Relaxed structures from a DFT study of interstitial O near the interface of amorphous Al2O3 on amorphous InGaZn4O7

They can include metastable forms and reference structures, such as a clean host or a free molecule. Learned potentials proposed many of the starting structures, and made any amorphous part.

A periodic cell (Al52Ga11In11O156Zn44), relaxed in HSE06:
274
Lattice="11 0 0 0 11 0 0 0 25.5228" pbc="T T T"
Al 3.623 1.347 0.024
Zn 3.576 4.395 0.034
Zn 0.554 1.341 0.161
O 5.52 3.888 0.161
O 8.561 7.758 0.163
Al 10.691 4.588 0.323
Zn 2.243 6.974 0.35
Zn 10.517 7.906 0.415
Zn 5.09 8.635 0.361
Ga 6.647 0.498 0.5
O 7.007 9.731 0.562
In 7.573 5.826 0.657
O 3.203 8.845 0.762
Zn 8.614 2.301 1.407
O 2.993 5.615 1.414
O 6.005 7.203 1.415
O 3.957 1.852 1.685
O 10.429 1.552 1.802
O 7.758 3.982 2.047
O 6.869 1.364 2.101
O 10.864 4.475 2.104
O 0.862 7.599 2.082
In 7.741 8.45 2.097
In 5.71 3.189 2.255
Zn 4.457 6.52 2.371
O 8.647 6.582 2.539
Zn 1.356 5.697 2.551
Zn 2.354 8.897 2.586
Zn 10.698 10.893 2.764
O 9.529 9.352 2.926
Ga 3.049 0.954 3.035
O 1.667 10.678 3.025
Zn 0.319 2.787 3.138
O 4.841 4.856 3.286
Zn 10.467 7.68 3.511
In 8.91 4.815 3.628
O 3.778 7.916 3.601
O 6.953 9.607 3.6
O 4.39 0.011 3.84
O 2.163 2.436 3.773
Zn 6.299 0.657 3.858
O 5.543 2.54 4.354
O 1.938 5.456 4.428
Zn 5.28 8.958 4.381
In 3.411 3.846 4.629
Ga 8.626 10.008 4.571
O 10.176 3.382 4.66
O 10.259 0.154 4.757
Zn 5.744 5.678 4.802
O 0.886 8.364 4.848
O 9.93 6.297 4.996
Zn 2.574 7.31 5.042
Zn 1.005 10.306 5.128
O 7.562 4.997 5.283
O 7.665 0.421 5.354
O 6.33 7.353 5.458
Zn 4.236 0.43 5.737
In 0.351 4.821 5.699
O 8.887 8.622 5.753
Zn 9.386 1.529 5.927
Ga 8.091 6.852 5.88
O 4.62 4.627 6.071
O 2.379 0.165 6.19
In 6.414 3.208 6.194
O 5.129 9.73 6.165
O 1.749 3.526 6.598
In 10.699 7.925 6.572
O 3.196 7.735 6.815
Zn 6.63 10.807 6.922
O 5.335 1.446 7.016
Zn 1.471 1.602 6.989
Zn 5.236 8.073 7.09
O 8.156 2.449 7.153
O 0.514 6.134 7.385
O 0.689 9.423 7.517
Zn 2.694 9.571 7.491
O 10.661 1.445 7.584
O 8.725 6.91 7.698
Zn 4.662 5.114 7.966
O 6.216 4.031 8.211
Zn 2.259 6.78 8.193
Ga 1.891 3.774 8.445
O 5.623 6.776 8.411
Zn 9.672 2.85 8.541
O 6.801 9.762 8.518
Zn 4.207 1.172 8.581
Zn 0.003 10.816 8.647
Zn 6.973 2.356 8.813
O 2.501 2.08 8.854
Zn 7.269 5.619 8.867
Zn 10.205 5.716 8.935
O 3.814 10.285 8.925
O 3.021 5.084 8.98
In 8.32 8.52 9.083
O 0.346 3.984 9.387
O 8.751 4.463 9.357
O 9.493 10.104 9.719
O 2.336 7.726 9.82
O 5.65 1.423 9.945
O 8.554 2.029 10.083
Zn 5.717 10.308 10.141
Zn 5.521 7.441 10.221
O 1.154 10.924 10.242
O 10.437 7.097 10.268
O 7.52 7.129 10.383
In 2.841 9.582 10.695
Ga 8.568 0.36 10.835
In 2.109 1.638 10.963
Zn 3.212 4.941 11.037
Ga 1.084 7.239 11.045
Ga 8.422 3.647 11.12
O 4.813 5.919 11.183
O 4.777 8.856 11.261
Ga 5.378 2.494 11.412
O 3.638 3.102 11.444
O 6.625 3.865 11.441
Zn 0.347 4.374 11.363
Zn 10.771 9.918 11.39
O 7.161 10.447 11.45
Zn 8.961 6.976 11.719
O 3.439 0.272 11.845
O 9.564 4.923 11.863
O 1.666 5.738 12.031
O 1.21 8.78 12.031
O 0.706 2.641 12.134
O 9.811 0.395 12.171
O 5.036 6.074 12.599
O 9.441 8.653 12.664
O 8.481 2.594 12.93
Zn 6.691 5.174 12.934
Zn 4.805 7.981 13.035
O 5.603 1.639 13.143
Ga 10.203 1.935 13.12
Zn 7.808 9.628 13.069
Al 4.095 0.55 13.425
O 8.106 6.275 13.671
Zn 0.074 8.584 13.701
Zn 9.772 5.325 13.808
O 3.031 7.586 13.892
Zn 1.564 2.739 14.147
Zn 4.345 3.261 14.141
Al 2.086 6.096 14.068
O 6.439 8.411 14.141
Ga 7.139 2.312 14.155
O 3.175 1.686 14.289
O 2.754 4.441 14.262
O 0.299 6.69 14.273
O 0.202 1.27 14.446
O 10.613 3.771 14.419
O 6.26 3.978 14.441
O 4.27 10.01 14.357
O 7.245 10.747 14.634
O 1.271 9.662 14.848
Al 7.619 7.351 15.01
Al 2.885 8.954 14.971
Al 5.84 9.822 15.282
Al 0.398 0.025 15.579
O 7.855 1.907 15.836
O 9.078 7.845 15.892
Al 8.171 0.203 16.041
O 4.381 5.677 16.038
O 1.895 6.04 16.037
O 9.748 10.436 15.991
Al 10.802 3.8 16.138
Al 5.939 4.78 16.097
Al 0.256 6.728 16.094
O 4.59 3.239 16.204
Al 3 4.427 16.182
O 6.822 6.4 16.231
O 1.525 3.273 16.3
O 5.36 0.182 16.587
O 10.162 5.448 16.627
O 3.219 8.449 16.61
O 6.402 8.928 16.716
O 7.431 4.194 17.034
Al 9.775 8.981 17
O 0.935 0.557 17.084
O 0.377 8.216 17.089
Al 4.863 1.79 17.158
O 9.884 2.918 17.281
Al 3.52 6.488 17.414
Al 1.644 2.014 17.563
Al 7.996 2.573 17.56
Al 8.607 5.385 17.578
O 7.763 0.005 17.77
Al 6.439 7.466 17.796
Al 1.964 8.672 17.849
O 3.307 1.538 17.976
O 3.094 4.731 17.966
Al 6.108 10.252 18.003
O 6.197 2.355 18.235
O 5.04 6.571 18.443
O 7.802 6.613 18.577
O 2.444 7.21 18.638
O 9.521 9.445 18.695
O 2.238 10.047 18.867
O 1.12 2.945 18.963
O 8.82 1.91 19.105
Al 10.226 3.09 19.126
O 9.198 4.595 19.135
O 5.996 8.825 19.09
O 5.112 0.144 19.344
Al 8.964 0.149 19.261
Al 3.351 0.347 19.279
Al 2.53 4.192 19.516
Al 5.761 3.11 19.745
O 3.966 3.111 20.129
O 6.466 4.706 20.071
O 1.149 5.306 20.078
Al 5.201 5.941 20.081
Al 10.027 8.515 20.086
Al 8.188 5.643 20.166
O 0.751 8.419 20.173
O 10.694 0.263 20.283
Al 2.042 6.967 20.34
Al 1.198 10.154 20.441
O 9.342 7.014 20.481
O 3.584 5.581 20.647
Al 5.058 8.647 20.577
O 7.777 10.815 20.574
O 2.464 0.427 20.812
Al 6.127 0.351 20.881
O 10.542 3.038 20.964
O 3.332 8.336 20.986
O 5.928 2.075 21.168
O 5.866 7.161 21.197
Al 0.578 4.376 21.428
Al 10.759 1.437 21.682
O 9.54 9.2 21.663
O 5.311 9.991 21.665
Al 4.281 2.631 21.861
O 2.191 3.773 22.044
O 8.376 5.563 22.033
O 1.848 6.642 22.142
Al 9.036 7.305 22.201
Al 8.424 10.495 22.239
O 0.961 10.085 22.378
O 9.249 1.136 22.538
Al 3.292 5.338 22.511
Al 2.361 0.327 22.598
Al 2.992 8.068 22.749
O 3.974 1.152 22.786
O 4.721 4.083 22.827
O 1.08 1.626 22.942
O 6.849 0.326 22.994
O 10.79 4.832 22.962
O 7.639 7.946 23.007
Al 5.984 7.219 23.083
O 4.222 6.826 23.169
Al 8.962 4.593 23.34
O 10.444 7.5 23.28
O 7.564 3.388 23.399
Al 10.624 9.315 23.374
Al 5.077 10.563 23.387
Al 7.904 1.668 23.546
O 3.271 9.846 23.484
Al 0.826 6.361 23.649
Al 1.655 3.276 23.768
O 8.973 9.952 23.903
Al 6.051 4.222 24.003
O 2.285 5.096 24.087
O 5.76 8.867 24.085
O 6.545 5.883 24.214
O 1.942 7.875 24.211
Al 7.704 8.894 24.55
O 3.018 2.741 24.762
Al 2.123 9.573 24.991
O 5.053 0.407 25.081
O 0.394 3.171 25.083
O 9.078 4.746 25.12
O 0.303 9.54 25.085
O 8.011 1.478 25.267
O 0.349 6.155 25.414
O 2.177 0.324 25.479

A periodic cell (Al52Ga11In11O156Zn44), relaxed in HSE06:
274
Lattice="11 0 0 0 11 0 0 0 25.5228" pbc="T T T"
Al 3.629 1.363 0.036
Zn 3.582 4.409 0.05
Zn 0.556 1.341 0.197
O 5.527 3.896 0.172
O 8.566 7.773 0.178
Al 10.699 4.593 0.341
Zn 2.238 7.005 0.385
Zn 10.52 7.917 0.422
Zn 5.094 8.653 0.383
Ga 6.653 0.514 0.508
O 7.011 9.745 0.579
In 7.579 5.837 0.673
O 3.208 8.862 0.777
Zn 8.619 2.309 1.425
O 2.996 5.627 1.422
O 6.014 7.214 1.426
O 3.955 1.879 1.694
O 10.427 1.558 1.826
O 6.875 1.375 2.111
O 7.76 3.994 2.057
O 10.865 4.485 2.121
O 0.87 7.613 2.073
In 7.741 8.463 2.116
In 5.71 3.201 2.271
Zn 4.462 6.532 2.376
O 8.663 6.597 2.55
Zn 1.36 5.709 2.56
Zn 2.353 8.925 2.615
Zn 10.714 10.899 2.811
Ga 3.042 0.969 3.039
O 9.522 9.364 2.953
O 1.669 10.704 2.999
Zn 0.322 2.795 3.151
O 4.848 4.877 3.304
Zn 10.468 7.686 3.5
In 8.915 4.826 3.635
O 3.783 7.924 3.601
O 6.945 9.587 3.64
O 4.395 0.018 3.817
O 2.163 2.456 3.785
Zn 6.301 0.648 3.854
O 5.538 2.543 4.356
O 1.937 5.474 4.431
Zn 5.264 8.953 4.432
In 3.407 3.868 4.636
Ga 8.624 10.004 4.604
O 10.176 3.39 4.675
O 10.243 0.161 4.782
Zn 5.724 5.718 4.829
O 0.891 8.369 4.817
O 9.931 6.303 5.008
Zn 2.584 7.328 5.044
O 7.549 5.013 5.266
Zn 0.951 10.304 5.269
O 7.655 0.426 5.363
O 6.311 7.37 5.547
Zn 4.24 0.49 5.699
In 0.355 4.834 5.709
O 8.883 8.617 5.798
Zn 9.382 1.572 5.918
Ga 8.079 6.844 5.899
O 4.621 4.634 6.078
O 2.395 0.242 6.175
In 6.42 3.22 6.186
O 5.046 9.755 6.185
In 10.716 7.918 6.55
O 1.789 3.611 6.628
O 3.217 7.76 6.805
Zn 6.595 10.808 6.902
O 5.351 1.464 7
Zn 1.497 1.682 6.984
O 8.157 2.475 7.159
Zn 5.305 8.145 7.224
O 0.693 9.52 7.35
O 0.509 6.157 7.394
Zn 2.757 9.611 7.438
O 10.67 1.515 7.546
O 8.656 6.833 7.713
Zn 4.652 5.127 7.957
O 6.213 4.045 8.2
Zn 2.305 6.781 8.159
O 6.696 9.601 8.408
Ga 1.937 3.854 8.488
O 5.535 6.766 8.536
Zn 10.963 10.845 8.536
Zn 4.226 1.225 8.562
Zn 9.674 2.857 8.569
O 2.51 2.121 8.792
Zn 6.977 2.392 8.831
Zn 7.256 5.6 8.869
Zn 10.181 5.706 8.927
O 3.792 10.347 8.935
O 3.065 5.157 9.064
In 8.259 8.454 9.086
O 0.367 4.026 9.395
O 8.749 4.441 9.413
O 9.419 10.105 9.566
O 2.198 7.851 9.695
O 5.666 1.394 9.922
Zn 5.619 10.203 10.045
O 8.544 2.011 10.102
O 1.063 10.962 10.145
O 10.326 7.182 10.178
O 7.46 7.059 10.39
Zn 5.462 7.266 10.406
Ga 8.441 0.295 10.711
In 2.756 9.617 10.667
In 2.067 1.684 10.853
Ga 0.997 7.282 10.925
Ga 8.407 3.669 11.178
Zn 3.436 5.084 11.2
O 4.654 8.83 11.226
Zn 10.696 9.861 11.203
O 3.608 3.16 11.271
O 7.118 10.253 11.299
Ga 5.336 2.468 11.395
O 6.577 3.877 11.403
Zn 0.403 4.39 11.384
Zn 8.887 6.959 11.7
O 3.132 0.255 11.922
O 9.61 4.973 11.889
O 1.669 5.854 11.903
O 0.577 2.56 12.012
O 4.893 6.13 11.96
O 1.103 8.792 11.967
O 9.638 0.188 12.112
O 9.345 8.586 12.672
Zn 6.405 5.278 12.816
Ga 10.162 1.725 12.862
O 8.545 2.602 12.863
O 5.374 1.56 12.999
Zn 4.705 7.868 12.985
Zn 7.754 9.654 13.038
Al 3.986 0.5 13.401
O 7.925 6.286 13.609
Zn 10.996 8.636 13.638
O 1.835 4.252 13.764
Zn 9.714 5.533 13.772
O 2.948 7.569 13.856
Al 1.968 6.098 13.966
O 6.28 8.343 14.135
O 3.192 4.536 14.248
Zn 1.569 2.396 14.251
Zn 4.727 2.899 14.298
O 0.217 6.729 14.273
O 10.997 1.323 14.418
O 4.2 9.985 14.357
O 3.214 1.589 14.495
O 6.458 4.102 14.487
Ga 8.09 3.158 14.581
O 7.242 10.605 14.675
O 9.801 3.918 14.791
O 1.213 9.696 14.78
Al 2.825 8.947 14.937
Al 7.537 7.363 14.984
Al 5.776 9.785 15.268
Al 0.326 0.037 15.54
O 7.959 1.918 15.94
O 1.877 5.972 15.91
O 9.008 7.873 15.864
Al 8.117 0.197 16.035
O 9.722 10.454 16.021
Al 5.991 4.835 16.135
O 4.427 5.724 16.083
Al 0.299 6.755 16.102
O 1.508 3.33 16.227
O 4.689 3.282 16.243
Al 10.775 3.912 16.246
Al 3.063 4.472 16.182
O 6.861 6.423 16.299
O 5.372 0.206 16.591
O 3.156 8.425 16.582
O 6.29 8.908 16.738
O 10.254 5.552 16.828
O 0.986 0.623 16.966
O 7.525 4.202 17.023
Al 9.736 8.976 16.986
O 0.371 8.255 17.056
Al 4.91 1.802 17.193
O 9.96 2.947 17.384
Al 3.565 6.534 17.45
Al 1.659 2.064 17.523
Al 8.052 2.579 17.646
Al 8.642 5.423 17.654
Al 6.453 7.487 17.84
O 7.747 10.976 17.785
Al 1.943 8.694 17.852
O 3.321 1.589 17.966
O 3.086 4.764 17.954
Al 6.086 10.25 18.002
O 6.239 2.389 18.273
O 5.051 6.594 18.493
O 7.802 6.625 18.645
O 2.433 7.224 18.634
O 9.518 9.421 18.699
O 2.217 10.089 18.843
O 1.163 2.958 18.959
O 8.849 1.886 19.148
O 6.017 8.847 19.129
Al 10.257 3.088 19.183
O 9.174 4.572 19.203
Al 8.951 0.121 19.269
O 5.097 0.168 19.335
Al 3.336 0.387 19.27
Al 2.542 4.201 19.515
Al 5.773 3.124 19.784
O 3.976 3.13 20.133
O 6.469 4.718 20.113
O 1.161 5.306 20.089
Al 5.212 5.955 20.127
Al 10.035 8.508 20.099
Al 8.191 5.646 20.226
O 0.763 8.43 20.165
O 10.699 0.257 20.288
Al 2.05 6.973 20.35
Al 1.2 10.165 20.445
O 9.38 6.997 20.518
Al 5.065 8.658 20.601
O 7.769 10.812 20.589
O 3.586 5.595 20.657
O 2.469 0.434 20.816
Al 6.118 0.358 20.874
O 10.587 3.031 20.988
O 3.335 8.342 20.991
O 5.92 2.076 21.191
O 5.875 7.177 21.228
Al 0.605 4.384 21.452
Al 10.771 1.422 21.702
O 9.542 9.202 21.67
O 5.303 10.011 21.675
Al 4.263 2.648 21.879
O 2.218 3.77 22.061
O 8.372 5.581 22.077
O 1.849 6.65 22.151
Al 9.047 7.321 22.229
Al 8.42 10.496 22.253
O 0.962 10.096 22.381
O 9.251 1.139 22.543
Al 3.3 5.349 22.531
Al 2.367 0.333 22.609
O 3.972 1.164 22.799
O 4.733 4.101 22.834
Al 2.994 8.079 22.762
O 6.856 0.327 23.02
O 1.089 1.629 22.957
O 10.798 4.835 22.975
O 7.644 7.964 23.026
Al 5.99 7.234 23.113
O 4.226 6.837 23.18
O 10.455 7.513 23.302
O 7.573 3.394 23.411
Al 8.973 4.597 23.366
Al 10.634 9.328 23.391
Al 5.082 10.579 23.401
O 3.273 9.854 23.491
Al 7.911 1.673 23.559
Al 0.838 6.371 23.67
Al 1.661 3.278 23.788
O 8.984 9.962 23.915
Al 6.059 4.232 24.017
O 2.287 5.104 24.095
O 5.761 8.88 24.101
O 6.548 5.895 24.234
O 1.949 7.883 24.225
Al 7.711 8.912 24.57
O 3.035 2.758 24.767
Al 2.132 9.588 25.007
O 5.056 0.421 25.093
O 0.404 3.173 25.104
O 9.086 4.752 25.139
O 0.314 9.555 25.095
O 8.022 1.489 25.28
O 0.353 6.16 25.427
O 2.185 0.341 25.476

A periodic cell (Al52Ga11In11O156Zn44, charge -2), relaxed in HSE06:
274
Lattice="11 0 0 0 11 0 0 0 25.5228" pbc="T T T"
Al 3.636 1.344 0.019
Zn 3.572 4.395 0.059
Zn 0.566 1.324 0.216
O 5.525 3.878 0.175
O 8.572 7.754 0.166
Al 10.713 4.584 0.301
Zn 2.214 6.998 0.407
Zn 5.094 8.617 0.38
Ga 6.651 0.486 0.523
Zn 10.518 7.904 0.481
O 7.011 9.717 0.572
In 7.59 5.806 0.684
O 3.208 8.849 0.774
O 3.015 5.627 1.425
O 6.012 7.187 1.415
Zn 8.639 2.272 1.451
O 3.984 1.844 1.674
O 10.451 1.533 1.834
O 6.889 1.34 2.124
O 7.788 3.961 2.067
O 10.939 4.479 2.052
O 0.883 7.596 2.103
In 7.754 8.434 2.119
In 5.739 3.187 2.29
Zn 4.473 6.523 2.412
O 8.649 6.557 2.508
Zn 1.386 5.689 2.603
Zn 2.38 8.913 2.651
O 9.54 9.355 2.939
O 1.707 10.709 2.904
Zn 10.759 10.895 2.881
Ga 3.079 0.949 3.044
Zn 0.396 2.814 3.106
O 4.876 4.868 3.329
Zn 10.526 7.728 3.597
O 3.803 7.918 3.641
O 6.94 9.542 3.639
In 8.962 4.837 3.654
O 4.425 0.009 3.839
O 2.228 2.454 3.769
Zn 6.33 0.638 3.898
O 5.593 2.538 4.364
O 2.006 5.45 4.46
Zn 5.283 8.949 4.53
O 10.303 3.472 4.563
Ga 8.604 9.985 4.6
In 3.462 3.834 4.681
O 10.255 0.105 4.835
Zn 5.744 5.71 4.875
O 0.943 8.364 4.887
O 10.017 6.302 5
Zn 2.614 7.3 5.107
O 7.582 5.106 5.243
O 7.625 0.357 5.411
Zn 0.925 10.262 5.447
O 6.307 7.373 5.615
Zn 4.296 0.508 5.719
In 0.396 4.812 5.736
O 8.933 8.573 5.711
Ga 8.104 6.858 5.936
Zn 9.344 1.376 6.082
O 4.693 4.574 6.123
O 2.428 0.251 6.181
In 6.517 3.171 6.212
O 4.996 9.747 6.278
O 1.818 3.565 6.684
In 10.707 7.881 6.657
O 8.462 2.856 6.856
O 3.294 7.657 6.874
O 5.323 1.482 7.024
Zn 1.51 1.644 7.048
Zn 6.63 10.699 7.138
Zn 5.331 7.979 7.298
O 0.594 6.117 7.432
O 0.818 9.443 7.399
Zn 2.972 9.589 7.366
O 10.716 1.402 7.643
O 8.839 6.942 7.711
Zn 4.648 4.878 8.043
O 6.234 3.812 8.28
Zn 2.35 6.746 8.26
O 7.83 0.491 8.456
Zn 9.616 2.845 8.527
Ga 1.895 3.81 8.548
O 6.461 9.13 8.467
Zn 4.235 1.212 8.609
O 5.542 6.499 8.618
Zn 0.098 10.75 8.63
Zn 6.981 2.151 8.831
O 2.529 2.113 8.935
Zn 10.192 5.714 8.942
Zn 7.178 5.46 8.996
O 3.788 10.329 8.976
O 3.075 5.053 9.162
In 8.206 8.412 9.227
O 0.332 4.003 9.426
O 8.744 4.494 9.396
O 9.654 9.825 9.613
O 2.341 7.687 9.882
O 5.579 1.333 10.07
Zn 5.619 10.148 10.063
Ga 8.479 0.249 10.23
O 8.775 2.098 10.223
O 10.451 7.022 10.341
O 1.122 10.925 10.301
Zn 5.48 7.238 10.414
O 7.484 6.952 10.508
In 2.794 9.579 10.717
In 2.123 1.643 10.992
Ga 1.087 7.195 11.097
O 7.286 10.111 11.063
Ga 8.428 3.66 11.151
Zn 3.435 5.063 11.261
O 4.689 8.783 11.273
Zn 10.684 9.813 11.339
O 6.604 3.839 11.438
Zn 0.345 4.356 11.388
Ga 5.37 2.451 11.464
O 3.662 3.15 11.595
Zn 8.966 6.909 11.781
O 3.403 0.266 11.889
O 9.574 4.909 11.917
O 9.502 0.203 12.02
O 4.905 6.086 11.983
O 1.174 8.765 12.049
O 0.612 2.56 12.099
O 1.677 5.705 12.1
O 9.412 8.566 12.727
Zn 6.458 5.295 12.802
Ga 10.094 1.687 12.877
Zn 8.014 9.916 12.853
O 8.506 2.637 13.014
Zn 4.706 7.797 13.003
O 5.579 1.607 13.219
Al 4.024 0.538 13.479
O 7.982 6.189 13.688
Zn 0.05 8.564 13.713
Zn 9.629 5.217 13.851
O 2.973 7.521 13.92
Zn 1.41 2.728 14.134
Zn 4.251 3.232 14.077
Al 1.981 6.049 14.062
Ga 7.103 2.418 14.153
O 6.212 8.218 14.202
O 0.034 1.215 14.337
O 3.052 1.681 14.289
O 2.731 4.44 14.288
O 0.247 6.699 14.31
O 6.165 4.05 14.368
O 4.195 10.003 14.387
O 10.764 3.917 14.502
O 7.243 10.557 14.574
O 1.238 9.661 14.847
Al 7.54 7.32 14.991
Al 2.841 8.921 14.964
Al 5.792 9.691 15.21
Al 0.336 0.032 15.526
O 7.756 1.843 15.809
O 8.978 7.857 15.898
Al 8.09 0.137 15.988
O 9.704 10.434 15.99
Al 5.898 4.758 16.068
O 4.365 5.678 16.055
O 1.847 6.002 16.083
Al 0.218 6.711 16.107
O 4.58 3.219 16.178
Al 10.825 3.86 16.208
Al 2.985 4.41 16.179
O 1.527 3.26 16.335
O 6.867 6.343 16.302
O 5.355 0.167 16.556
O 3.166 8.418 16.612
O 10.102 5.475 16.692
O 6.319 8.889 16.72
O 0.909 0.565 17.018
O 7.391 4.132 16.987
Al 9.725 8.973 16.982
Al 4.85 1.767 17.129
O 0.327 8.207 17.087
O 9.863 2.902 17.256
Al 3.475 6.482 17.414
Al 7.979 2.531 17.524
Al 8.485 5.407 17.535
Al 1.629 1.991 17.559
O 7.734 10.957 17.745
Al 6.402 7.458 17.818
Al 1.914 8.658 17.844
O 3.294 1.514 17.969
O 3.096 4.711 17.978
Al 6.069 10.229 17.971
O 6.173 2.321 18.23
O 4.99 6.588 18.464
O 7.741 6.599 18.631
O 2.398 7.199 18.643
O 9.502 9.423 18.693
O 2.188 10.045 18.853
O 1.093 2.92 18.965
O 8.804 1.872 19.072
Al 10.184 3.078 19.108
O 9.125 4.56 19.104
O 6 8.825 19.103
Al 8.935 0.116 19.236
O 5.083 0.114 19.334
Al 3.326 0.324 19.273
Al 2.512 4.171 19.52
Al 5.732 3.086 19.731
O 3.942 3.083 20.135
O 6.429 4.678 20.07
O 1.133 5.289 20.082
Al 5.182 5.927 20.084
Al 10.015 8.489 20.079
Al 8.172 5.619 20.165
O 0.738 8.407 20.186
O 10.683 0.25 20.285
Al 2.03 6.952 20.347
O 9.359 6.974 20.479
Al 1.177 10.141 20.452
Al 5.057 8.628 20.581
O 7.766 10.809 20.569
O 3.569 5.563 20.653
O 2.464 0.39 20.819
Al 6.111 0.327 20.854
O 10.507 3.034 20.952
O 3.331 8.319 20.985
O 5.913 2.048 21.154
O 5.861 7.142 21.202
Al 0.556 4.361 21.43
O 9.514 9.179 21.647
Al 10.746 1.433 21.673
O 5.316 9.974 21.668
Al 4.281 2.61 21.865
O 2.175 3.765 22.041
O 8.356 5.547 22.03
O 1.847 6.636 22.146
Al 9.035 7.292 22.195
Al 8.418 10.485 22.235
O 0.949 10.07 22.39
O 9.244 1.126 22.539
Al 3.282 5.32 22.516
Al 2.354 0.31 22.611
O 3.968 1.137 22.791
O 4.719 4.063 22.83
Al 2.998 8.052 22.756
O 1.079 1.621 22.912
O 6.853 0.309 23.007
O 10.772 4.827 22.959
O 7.641 7.926 23.015
Al 5.988 7.198 23.092
O 4.225 6.803 23.167
Al 8.947 4.585 23.345
O 10.448 7.492 23.263
O 7.557 3.367 23.407
Al 10.625 9.296 23.395
Al 5.085 10.545 23.393
O 3.279 9.823 23.475
Al 7.908 1.648 23.568
Al 0.831 6.362 23.658
Al 1.657 3.256 23.768
O 8.975 9.938 23.898
Al 6.045 4.206 24.018
O 2.274 5.079 24.086
O 5.762 8.848 24.093
O 6.552 5.863 24.217
O 1.957 7.859 24.221
Al 7.709 8.88 24.56
O 3.031 2.745 24.761
Al 2.131 9.561 24.999
O 5.065 0.399 25.079
O 0.392 3.144 25.068
O 9.086 4.738 25.116
O 0.31 9.517 25.096
O 8.02 1.465 25.287
O 2.184 0.33 25.401
O 0.346 6.165 25.406
